Task: estimate the PBEsol result for SrCaAuAsO6 in Cm.
Answer: mixing enthalpy with respect to C2/m Sr2AuAsO6 and C2/m Ca2AuAsO6 8.239 meV per atom